Calculated properties

amorphous InGaZnO4 (cooled at 270 K/ps), O atom (bonded to 2 In and 1 Ga at 1.88 to 2.24 Å), defect-free, quenched sample 1 by r²SCAN (remark: such values missed their lab check; a learned potential made the glass; the sign means little, as η is near 1) -> C_Q(¹⁷O) -2.82 MHz, asymmetry parameter of the nuclear quadrupole interaction 0.98